* CrSe₂, atomically thin sheet: HSE06 (remark: doubtful: this k-mesh is coarse for a metal) vacuum work function 6.7 eV
* zinc-blende InP (F-43m), +2.4% shear strain between [110] and [001]: GW (G0W0 from PBE) theoretical minimum vertical band gap 1.116 eV [lab value: InP (F-43m): band gap = 1.3 eV (p-type)]
* InAl5P6 (Cm), -3% uniaxial strain along [010]: HSE06@PBE theoretical band gap 2.2 eV
* CoPdSn₄ (P4/mmm, No. 123), at the lattice parameters of CoNiSn₄: PBEsol N(E) within ~0.2 eV of E_F 0.368 states/eV per atom